Computed values

| Crystal | Case | Functional | Remark | Solution energy (taking up rock-salt LuN and giving off wurtzite AlN) [eV per Lu] |
|---|---|---|---|---|
| a free-standing (10-10) film of 6 cation layers cut from wurtzite (P63mc) AlN | 3×2 cell, bare, doped with 1 Lu for Al per 92 Å² cell, dopants in the middle layers | one-shot HSE06 on r2SCAN+rVV10 orbitals and geometries | not checked against measurements | 1.705 |